Simulation summary

the gas-phase ligand exchange RuCl4 + AlI3 → RuCl3I + AlClI2 was studied in PW6B95-D3(BJ)//ωB97X-D3(BJ) (remark: not checked against measurements; a ground state's spin is unsure), where its 298 K reaction enthalpy equals -50.1 kJ/mol.

the gas-phase abstraction Nb((CH3)3CN)(N(CH3)2)3 + CH3 → Nb((CH3)3CN)(CH3NCH2)(N(CH3)2)2 + CH4 was studied in ωB97M-V//ωB97X-D3(BJ) (remark: this method missed its lab check on transition metals' reaction enthalpies), where its 298 K reaction enthalpy equals -69.3 kJ/mol, its reaction free energy ΔG at 100 °C and 1 bar equals -75.1 kJ/mol, its reaction free energy ΔG at 200 °C and 1 bar equals -76.2 kJ/mol, its reaction free energy ΔG at 300 °C and 1 bar equals -77.2 kJ/mol and its reaction free energy ΔG at 400 °C and 1 bar equals -78.1 kJ/mol.

the gas-phase formation of RuH<sub>2</sub>F<sub>3</sub> and AlH<sub>2</sub>F from RuHF<sub>4</sub> and AlH<sub>3</sub> via ligand exchange was studied in CCSD(T)//ωB97X-D3(BJ) (remark: not checked against measurements; a species has a lower, rearranged form; a species is a high-lying doublet, not what would really form), where its 298 K reaction enthalpy equals -101.8 kJ/mol.

Within r2SCAN-D4//ωB97X-D3(BJ), the protolytic elimination of CH<sub>4</sub> from SiH(CH<sub>3</sub>)<sub>3</sub> + CH<sub>3</sub>SH to form SiH(CH<sub>3</sub>)<sub>2</sub>(SCH<sub>3</sub>) in the gas phase is found to have a 298 K reaction enthalpy of -66.2 kJ/mol.